theta-TaN in P-6m2, neutral Ta vacancy, 36-atom cell, N-rich
functional: PET-OMAD-S (machine-learned potential)
E_f: -0.31 eV

Ge2C3 in R3m, sheet, thickness 1 layer
functional: LDA
DOS within ~0.2 eV of EF: 0.124 states/eV per atom